Calculations on the Σ9 (221) symmetric tilt grain boundary about the [1$\bar{1}$0] axis in CsCl-type RuAl with S in place of Al (3.75 solute atoms/nm²) with r²SCAN (remark: the solute changed the boundary's structure) yield a minimum S-Ru internuclear distance of 2.23 angstrom, a minimum S-Al internuclear distance of 2.49 angstrom, a S solute Bader net charge of -0.94 e and a normal expansion relative to the clean grain boundary of -0.02 angstrom.